First-principles data

amorphous InGaZnO_x (In/Ga/Zn molar ratio 2/3/1), nearest metal to an H on metal at an O vacancy holding one H (charge -1; with two electrons trapped on metals) by r2SCAN ΔSCF (remark: not checked against measurements; a learned potential made the glass; without the cell's charged background, about 0.2 eV higher per unit of positive charge; most sites are probably less stable than at charge +1) => core-level In 3d binding-energy shift (relative to its element's mean in the defect-free film, mean over 5 sites where that is In) -0.08 eV, core-level In 3d binding-energy shift (relative to its element's mean in the defect-free film, lowest of 5 sites where that is In) -0.46 eV, core-level In 3d binding-energy shift (relative to its element's mean in the defect-free film, highest of 5 sites where that is In) 0.28 eV
amorphous In-Ga-Zn oxide (In:Ga:Zn = 3:1:1), In atom (with a share of the trapped electrons; neighbours O at 2.06, 2.14 and 2.15 Å; nearest metal In at 2.80 Å; 5.17 Å from the defect) at interstitial H (charge -1; as a hydroxyl; nearest metals Zn at 2.3 Å, In at 2.4 Å, In at 2.5 Å, In at 3.0 Å and In at 3.2 Å) by HSE06 ΔSCF on r2SCAN geometries (remark: not checked against measurements; a learned potential made the glass; it may ionize in a larger cell; metals trap two of the electrons, and in HSE06 such forms are almost never as stable as charge +1; without the cell's charged background, about 0.2 eV higher per unit of positive charge) => core-level In 3d binding-energy shift (relative to its element's mean in the defect-free film) -0.57 eV
amorphous InGaZnO_x (In/Ga/Zn molar ratio 5/1/6), In atom (with a share of the trapped electrons; neighbours O at 2.16, 2.23 and 2.29 Å; nearest metal Zn at 2.89 Å; 2.73 Å from the defect) at interstitial H (charge -1; as a hydroxyl; nearest metals Zn at 2.5 Å, Zn at 2.6 Å, Ga at 2.7 Å, In at 2.7 Å and In at 2.8 Å) by LAK ΔSCF on r2SCAN geometries (remark: not checked against measurements; a learned potential made the glass; it may ionize in a larger cell; metals trap two of the electrons, and in HSE06 such forms are almost never as stable as charge +1; includes a lasting rearrangement of the glass; without the cell's charged background, about 0.2 eV higher per unit of positive charge) => core-level In 3d binding-energy shift (relative to its element's mean in the defect-free film) -0.23 eV
amorphous In-Ga-O with In:Ga = 1:1, In atom (neighbours O at 2.06, 2.10, 2.15, 2.17 and 2.29 Å; nearest metal Ga at 2.96 Å; 3.76 Å from the defect) at an O vacancy (charge +2; the missing O was bonded to 3 Ga; nearest metals Ga at 2.0 Å, Ga at 2.2 Å, Ga at 2.3 Å, Ga at 3.2 Å and In at 3.5 Å) by r2SCAN ΔSCF (remark: not checked against measurements; a learned potential made the glass; without the cell's charged background, about 0.2 eV higher per unit of positive charge) => core-level In 3d binding-energy shift (relative to its element's mean in the defect-free film) 0.18 eV
amorphous In-Zn-O with In:Zn = 2:1, In atom (neighbours O at 2.01, 2.12, 2.34, 2.46 and 2.57 Å; H at 1.73 Å; nearest metal Zn at 3.09 Å; 1.73 Å from the defect) at interstitial H (charge -1; as H on metal; nearest metals In at 1.7 Å, Zn at 1.8 Å, In at 2.1 Å, In at 3.3 Å and In at 3.4 Å) by LAK ΔSCF on r2SCAN geometries (remark: not checked against measurements; a learned potential made the glass; usually not the lowest form at this charge; without the cell's charged background, about 0.2 eV higher per unit of positive charge) => core-level In 3d binding-energy shift (relative to its element's mean in the defect-free film) -0.11 eV
amorphous InGaZnO4 capped with amorphous SiO2, In atom (bonded to 5 O at 2.04 to 2.35 Å; 2.5 Å from the defect's centre; 4.5 Å into the amorphous InGaZnO4 from the interface) at C on O's site with added H (charge +5; 5.2 Å into the amorphous InGaZnO4 from the interface) in a stack by PBEsol ΔSCF on HSE06 geometries (remark: atoms' shifts narrowly missed their lab check; one small model of the interface; includes a wider rearrangement of the stack; an unsure alignment; atoms move off their sites) => core-level In 3d binding-energy shift (relative to the mean line inside the amorphous InGaZnO4 without the defect) 0.58 eV, initial-state part of the In 3d shift (relative to the mean line inside the amorphous InGaZnO4 without the defect) 0.71 eV, final-state (screening) part of the In 3d shift (relative to the mean line inside the amorphous InGaZnO4 without the defect) -0.13 eV
amorphous In-Ga oxide (In:Ga = 1:2), In atom (with a share of the trapped electrons; neighbours O at 2.08, 2.15, 2.37 and 2.37 Å; nearest metal In at 2.86 Å; 4.79 Å from the defect) at interstitial H (charge -1; as a hydroxyl; nearest metals Ga at 2.5 Å, Ga at 2.5 Å, Ga at 2.5 Å, Ga at 2.6 Å and In at 2.8 Å) by LAK ΔSCF on r2SCAN geometries (remark: not checked against measurements; a learned potential made the glass; metals trap two of the electrons, and in HSE06 such forms are almost never as stable as charge +1; includes a lasting rearrangement of the glass; without the cell's charged background, about 0.2 eV higher per unit of positive charge) => core-level In 3d binding-energy shift (relative to its element's mean in the defect-free film) -0.43 eV
amorphous In-Zn oxide (In:Zn = 1:2), In atom (with a share of the trapped electrons; neighbours O at 2.11, 2.16 and 2.39 Å; nearest metal In at 3.10 Å; 3.88 Å from the defect) at an O vacancy holding one H (charge -1; as H on metal; the missing O was bonded to 2 In and 2 Zn; nearest metals Zn at 1.9 Å, In at 2.1 Å, Zn at 2.4 Å, In at 2.5 Å and Zn at 2.9 Å) by LAK ΔSCF on r2SCAN geometries (remark: not checked against measurements; a learned potential made the glass; it may ionize in a larger cell; metals trap two of the electrons, and in HSE06 such forms are almost never as stable as charge +1; includes a lasting rearrangement of the glass; without the cell's charged background, about 0.2 eV higher per unit of positive charge) => core-level In 3d binding-energy shift (relative to its element's mean in the defect-free film) -0.62 eV
amorphous In-Zn-O with In:Zn = 5:1, In atom (neighbours O at 2.02, 2.14, 2.23 and 2.36 Å; H at 1.75 Å; nearest metal In at 3.16 Å; 1.75 Å from the defect) at an O vacancy with one H 2.1 Å away (charge -1; as H on metal; the missing O was bonded to 3 In; the metals nearest to the vacant site are In at 1.7 Å, In at 1.8 Å, In at 2.2 Å, In at 3.6 Å and In at 3.9 Å) by r2SCAN ΔSCF (remark: not checked against measurements; a learned potential made the glass; the structure isn't a minimum in HSE06; metals trap two of the electrons, and in HSE06 such forms are almost never as stable as charge +1; without the cell's charged background, about 0.2 eV higher per unit of positive charge) => core-level In 3d binding-energy shift (relative to its element's mean in the defect-free film) 0.07 eV
amorphous In-Ga oxide (In:Ga = 2:1), In atom (neighbours O at 2.05, 2.08, 2.16, 2.22 and 2.24 Å; nearest metal Ga at 3.12 Å), defect-free, quenched sample 5 by r2SCAN ΔSCF (remark: not checked against measurements; a learned potential made the glass) => core-level In 3d binding-energy shift (relative to its element's mean in the defect-free film) 0.21 eV
amorphous InGaZnO_x (In/Ga/Zn molar ratio 1/3/2), In atom (with a share of the trapped electrons; neighbours O at 2.07, 2.19 and 2.20 Å; nearest metal Ga at 2.54 Å; 2.72 Å from the defect) at interstitial H (charge -1; as a hydroxyl; nearest metals Ga at 2.4 Å, Ga at 2.7 Å, Ga at 2.7 Å, In at 2.7 Å and In at 2.8 Å) by r2SCAN ΔSCF (remark: not checked against measurements; a learned potential made the glass; metals trap two of the electrons, and in HSE06 such forms are almost never as stable as charge +1; without the cell's charged background, about 0.2 eV higher per unit of positive charge) => core-level In 3d binding-energy shift (relative to its element's mean in the defect-free film) -0.13 eV
amorphous In3GaZn2O8 capped with amorphous HfO2, In atom (bonded to 5 O at 2.00 to 2.28 Å; 3.6 Å from the defect's centre; 2.9 Å into the amorphous In3GaZn2O8 from the interface) at N on O's site with added H (charge +5; spin moment 1 μB; 1.8 Å into the amorphous In3GaZn2O8 from the interface) in a stack by r2SCAN ΔSCF on HSE06 geometries (remark: atoms' shifts narrowly missed their lab check; one small model of the interface; the mean of any spin-split line; includes a wider rearrangement of the stack; atoms move off their sites) => core-level In 3d binding-energy shift (relative to the mean line inside the amorphous In3GaZn2O8 without the defect) 0.66 eV
amorphous In2O3, In atom (with a share of the trapped electrons; neighbours O at 2.07, 2.10, 2.17 and 2.27 Å; nearest metal In at 2.78 Å; 2.5 Å from the defect) at interstitial H (charge -1; as a hydroxyl; nearest metals In at 2.5 Å, In at 2.6 Å, In at 2.7 Å, In at 2.9 Å and In at 3.0 Å) by r2SCAN ΔSCF (remark: not checked against measurements; a learned potential made the glass; it may ionize in a larger cell; metals trap two of the electrons, and in HSE06 such forms are almost never as stable as charge +1; without the cell's charged background, about 0.2 eV higher per unit of positive charge) => core-level In 3d binding-energy shift (relative to its element's mean in the defect-free film) -0.23 eV
amorphous InGaZnO_x (In/Ga/Zn molar ratio 2/1/2), In atom (with a share of the trapped electrons; neighbours O at 2.11, 2.17, 2.22 and 2.31 Å; nearest metal In at 2.84 Å; 2.1 Å from the defect) at an O vacancy with one H 2.9 Å away (charge -1; as H on metal; the missing O was bonded to 2 Ga and 1 Zn; the metals nearest to the vacant site are In at 2.1 Å, In at 2.1 Å, Zn at 2.2 Å, Zn at 3.3 Å and Ga at 3.4 Å) by HSE06 ΔSCF on r2SCAN geometries (remark: not checked against measurements; a learned potential made the glass; it may ionize in a larger cell; metals trap two of the electrons, and in HSE06 such forms are almost never as stable as charge +1; includes a lasting rearrangement of the glass; without the cell's charged background, about 0.2 eV higher per unit of positive charge) => core-level In 3d binding-energy shift (relative to its element's mean in the defect-free film) -0.34 eV
amorphous InGaZnO4 capped with amorphous Al2O3, In atom (bonded to 4 O at 2.11 to 2.21 Å; 2.6 Å from the defect's centre; 0.4 Å into the amorphous Al2O3 from the interface) at an O vacancy with added 2 F (charge 0; 2.3 Å into the amorphous Al2O3 from the interface) in a stack by HSE06 ΔSCF (remark: atoms' shifts narrowly missed their lab check; one small model of the interface) => core-level In 3d binding-energy shift (relative to the same atom without the defect) 0.55 eV
amorphous InGaZnO_x (In/Ga/Zn molar ratio 2/1/3), In atom (neighbours O at 2.10, 2.11, 2.15, 2.27 and 2.41 Å; H at 1.90 Å; nearest metal In at 3.17 Å; 1.9 Å from the defect) at an O vacancy holding one H (charge -1; as H on metal; the missing O was bonded to 2 In and 2 Zn; nearest metals In at 2.2 Å, In at 2.3 Å, Zn at 2.4 Å, Ga at 2.9 Å and Zn at 3.0 Å) by r2SCAN ΔSCF (remark: not checked against measurements; a learned potential made the glass; it may ionize in a larger cell; metals trap two of the electrons, and in HSE06 such forms are almost never as stable as charge +1; without the cell's charged background, about 0.2 eV higher per unit of positive charge) => core-level In 3d binding-energy shift (relative to its element's mean in the defect-free film) -0.34 eV
amorphous HfO2 on amorphous InGaZnO4, In atom (bonded to 5 O at 2.03 to 2.15 Å; 2.8 Å from the defect's centre; 4.7 Å into the amorphous InGaZnO4 from the interface) at interstitial H (charge +1; 5.8 Å into the amorphous InGaZnO4 from the interface) in a stack by HSE06 ΔSCF (remark: atoms' shifts narrowly missed their lab check; one small model of the interface) => core-level In 3d binding-energy shift (relative to the same atom without the defect) 0.69 eV
amorphous HfO2 on amorphous In2O3, In atom (bonded to 5 O at 2.06 to 2.19 Å; 3.3 Å from the defect's centre; 1.3 Å into the amorphous In2O3 from the interface) at an O vacancy with 2 La in place of 2 Hf beside it (charge 0; 1.6 Å into the amorphous HfO2 from the interface) in a stack by PBEsol ΔSCF on HSE06 geometries (remark: atoms' shifts narrowly missed their lab check; one small model of the interface; includes a wider rearrangement of the stack) => core-level In 3d binding-energy shift (relative to the same atom without the defect) 0.26 eV, initial-state part of the In 3d shift (relative to the same atom without the defect) 0.29 eV, final-state (screening) part of the In 3d shift (relative to the same atom without the defect) -0.03 eV
zincblende indium phosphide, substitutional iridium impurity at the indium site, charge +2, atom: In with 4 P at 2.54 to 2.66 Å, 4.1 Å from the defect by HSE06 ΔSCF on r2SCAN geometries (remark: such values missed their lab check, which had only other elements; one k-point can split like atoms by about 0.3 eV) => core-level In 3d binding-energy shift (relative to the perfect crystal) 0.45 eV
amorphous In-Ga-O with In:Ga = 3:1, In atom (neighbours O at 2.07, 2.15, 2.19, 2.29 and 2.32 Å; H at 1.86 Å; nearest metal In at 3.13 Å; 1.86 Å from the defect) at an O vacancy with one H 3.2 Å away (charge -1; as H on metal; the missing O was bonded to 4 In; the metals nearest to the vacant site are In at 1.8 Å, In at 1.8 Å, In at 2.4 Å, In at 3.8 Å and In at 3.8 Å) by LAK ΔSCF on r2SCAN geometries (remark: not checked against measurements; a learned potential made the glass; metals trap two of the electrons, and in HSE06 such forms are almost never as stable as charge +1; without the cell's charged background, about 0.2 eV higher per unit of positive charge) => core-level In 3d binding-energy shift (relative to its element's mean in the defect-free film) -0.41 eV
amorphous InGaZnO_x (In/Ga/Zn molar ratio 10/1/1), In atom (neighbours O at 2.09, 2.17, 2.19 and 2.22 Å; H at 1.74 Å; nearest metal In at 3.27 Å; 1.74 Å from the defect) at interstitial H (charge -1; as H on metal; nearest metals In at 1.7 Å, In at 2.0 Å, In at 3.1 Å, In at 3.5 Å and Ga at 3.7 Å) by HSE06 ΔSCF on r2SCAN geometries (remark: not checked against measurements; a learned potential made the glass; usually not the lowest form at this charge; without the cell's charged background, about 0.2 eV higher per unit of positive charge) => core-level In 3d binding-energy shift (relative to its element's mean in the defect-free film) -0.06 eV
amorphous InGaZnO_x (In/Ga/Zn molar ratio 4/1/1), In atom (with a share of the trapped electrons; neighbours O at 2.06, 2.10, 2.15 and 2.35 Å; nearest metal In at 2.97 Å; 1.94 Å from the defect) at an O vacancy (charge 0; the missing O was bonded to 4 In; nearest metals In at 1.6 Å, In at 1.9 Å, In at 2.0 Å, In at 2.7 Å and In at 3.6 Å) by r2SCAN ΔSCF (remark: not checked against measurements; a learned potential made the glass) => core-level In 3d binding-energy shift (relative to its element's mean in the defect-free film) 0.23 eV
amorphous InGaZnO_x (In/Ga/Zn molar ratio 3/1/2), In atom (neighbours O at 2.04, 2.08, 2.18, 2.22 and 2.28 Å; nearest metal Zn at 3.14 Å; 2.27 Å from the defect) at an O vacancy (charge +2; the missing O was bonded to 4 In; nearest metals In at 2.3 Å, In at 2.4 Å, In at 2.5 Å, In at 2.6 Å and Ga at 3.5 Å) by r2SCAN ΔSCF (remark: not checked against measurements; a learned potential made the glass; without the cell's charged background, about 0.2 eV higher per unit of positive charge) => core-level In 3d binding-energy shift (relative to its element's mean in the defect-free film) 0.57 eV
amorphous InGaZnO_x (In/Ga/Zn molar ratio 4/2/3), In atom (with a share of the trapped electrons; neighbours O at 2.18, 2.19, 2.20 and 2.30 Å; nearest metal In at 3.03 Å; 1.41 Å from the defect) at an O vacancy with one H 3.4 Å away (charge -1; as H on metal; the missing O was bonded to 1 In, 1 Ga and 2 Zn; the metals nearest to the vacant site are In at 1.4 Å, In at 2.1 Å, In at 2.1 Å, Zn at 3.0 Å and Ga at 3.4 Å) by r2SCAN ΔSCF (remark: not checked against measurements; a learned potential made the glass; metals trap two of the electrons, and in HSE06 such forms are almost never as stable as charge +1; without the cell's charged background, about 0.2 eV higher per unit of positive charge) => core-level In 3d binding-energy shift (relative to its element's mean in the defect-free film) -0.42 eV